DFT results

Formula, Symmetry, Case, Method, Volume [Å³/atom]
MgCd2HgS4 (magnesium cadmium mercury sulfide), "I-42m, No. 121", -0.8% uniaxial strain along [100], r2SCAN, 24.8
Ta-Mo compound TaMo15, "Pm-3m, No. 221", +1.5% biaxial strain in the (001) plane, SevenNet-0 (machine-learned potential), 16.2